amorphous InGaZnO₄ with a low mass density of 5.53 g cm⁻³, O atom (bonded to 2 In, 1 Ga and 1 Zn; 3.77 Å from the defect) at interstitial H (charge +1; as a hydroxyl; nearest metals Zn at 2.5 Å, Zn at 2.5 Å, In at 2.8 Å, Zn at 3.4 Å and In at 3.5 Å) | LAK on r2SCAN geometries (remark: such values missed their lab check; a learned potential made the glass) | quadrupole coupling C_Q of ¹⁷O: 2.95 MHz
In-Ga-Zn oxide (amorphous, 10:1:1 metal atomic ratio), O atom (bonded to 3 In and 1 Ga at 1.84 to 2.32 Å) (the higher in coupling of 2 such), defect-free, quenched sample 1 | r2SCAN with semicore states (remark: such values missed their lab check; a learned potential made the glass) | quadrupole coupling C_Q of ¹⁷O: -1.85 MHz
amorphous In-Ga-Zn oxide (In:Ga:Zn = 3:1:1), O atom (bonded to 2 In and 1 Ga at 1.88 to 2.18 Å), defect-free, quenched sample 3 | r2SCAN with semicore states (remark: such values missed their lab check; a learned potential made the glass) | quadrupole coupling C_Q of ¹⁷O: 3.83 MHz
In-Ga-Zn oxide (amorphous, 3:1:2 metal atomic ratio), O atom (bonded to 1 In and 2 Ga; 2.79 Å from the defect) at an O vacancy holding one H (charge +1; as H on metal; the missing O was bonded to 2 In, 1 Ga and 1 Zn; nearest metals In at 2.0 Å, In at 2.2 Å, Ga at 2.3 Å, Zn at 2.9 Å and Ga at 3.3 Å) | HSE06 on r2SCAN geometries (remark: such values missed their lab check; a learned potential made the glass) | quadrupole coupling C_Q of ¹⁷O: 5.49 MHz
amorphous ternary oxide containing indium and gallium in a mole ratio of 3 to 1, O atom (bonded to 2 In and 1 Ga; 3.44 Å from the defect) (the lower in coupling of 2 such) at an O vacancy (charge 0; the missing O was bonded to 1 In and 2 Ga; nearest metals Ga at 2.0 Å, In at 2.0 Å, Ga at 2.7 Å, Ga at 3.2 Å and In at 3.5 Å) | r2SCAN meta-GGA (remark: such values missed their lab check; a learned potential made the glass) | quadrupole coupling C_Q of ¹⁷O: 4.09 MHz | field-gradient asymmetry η: 0.27
non-crystalline Ga₂O₃, O atom (bonded to 3 Ga; 3.08 Å from the defect) (the highest in coupling of 3 such) at an O vacancy (charge 0; the missing O was bonded to 3 Ga; nearest metals Ga at 1.3 Å, Ga at 1.8 Å, Ga at 1.9 Å, Ga at 3.2 Å and Ga at 3.4 Å) | HSE06 on r2SCAN geometries (remark: such values missed their lab check; a learned potential made the glass; includes a lasting rearrangement of the glass) | quadrupole coupling C_Q of ¹⁷O: 6.71 MHz
amorphous In-Ga-Zn oxide (In:Ga:Zn = 1:1:2), O atom (bonded to 1 In, 1 Ga and 1 Zn; to 2 In, 1 Ga and 1 Zn without the defect; 2.19 Å from the defect) at an O vacancy (charge +2; the missing O was bonded to 1 In, 1 Ga and 2 Zn; nearest metals Zn at 1.7 Å, In at 2.3 Å, Ga at 2.5 Å, Zn at 3.1 Å and Zn at 3.3 Å) | LAK on r2SCAN geometries (remark: such values missed their lab check; a learned potential made the glass; includes a lasting rearrangement of the glass) | quadrupole coupling C_Q of ¹⁷O: 4.11 MHz
In-Ga-Zn oxide (amorphous, 1:2:1 metal atomic ratio), O atom (bonded to 2 In and 1 Ga; 3.63 Å from the defect) at interstitial H (charge -1; as H on metal; nearest metals Zn at 1.7 Å, In at 2.0 Å, In at 2.6 Å, Zn at 3.0 Å and Ga at 3.1 Å) | r2SCAN meta-GGA (remark: such values missed their lab check; a learned potential made the glass; usually not the lowest form at this charge) | quadrupole coupling C_Q of ¹⁷O: -4.54 MHz | field-gradient asymmetry η: 0.81
In-Ga-Zn oxide (amorphous, 5:1:6 metal atomic ratio), O atom (bonded to 1 Ga and 3 Zn; to 1 Ga and 2 Zn without the defect; 3.70 Å from the defect) at an O vacancy (charge +2; the missing O was bonded to 1 In and 3 Zn; nearest metals Zn at 1.8 Å, Zn at 2.4 Å, Zn at 2.5 Å, Zn at 2.9 Å and In at 3.2 Å) | LAK on r2SCAN geometries (remark: such values missed their lab check; a learned potential made the glass) | quadrupole coupling C_Q of ¹⁷O: -3.55 MHz
In-Ga-Zn oxide (amorphous, 2:1:1 metal atomic ratio), O atom (bonded to 2 In, 1 Ga and 1 Zn; 2.91 Å from the defect) at interstitial H (charge -1; as H on metal; nearest metals In at 1.8 Å, Zn at 2.0 Å, In at 2.8 Å, In at 2.9 Å and Ga at 2.9 Å) | r2SCAN meta-GGA (remark: such values missed their lab check; a learned potential made the glass; usually not the lowest form at this charge) | quadrupole coupling C_Q of ¹⁷O: 2.73 MHz | field-gradient asymmetry η: 0.66
In-Ga-Zn oxide (amorphous, 1:1:4 metal atomic ratio), O atom (bonded to 1 Ga and 3 Zn; 3.04 Å from the defect) at an O vacancy (charge 0; the missing O was bonded to 1 Ga and 2 Zn; nearest metals Ga at 1.5 Å, Zn at 1.7 Å, Zn at 1.7 Å, Zn at 3.4 Å and Zn at 3.4 Å) | LAK on r2SCAN geometries (remark: such values missed their lab check; a learned potential made the glass) | quadrupole coupling C_Q of ¹⁷O: 2.46 MHz
In-Ga-Zn oxide (amorphous, 1:3:2 metal atomic ratio), O atom (bonded to 1 In, 1 Ga and 1 Zn; 3.12 Å from the defect) at an O vacancy (charge +2; the missing O was bonded to 2 In, 1 Ga and 1 Zn; nearest metals Ga at 2.1 Å, In at 2.3 Å, Zn at 2.5 Å, In at 2.7 Å and Ga at 3.6 Å) | HSE06 on r2SCAN geometries (remark: such values missed their lab check; a learned potential made the glass; includes a lasting rearrangement of the glass) | quadrupole coupling C_Q of ¹⁷O: 5.13 MHz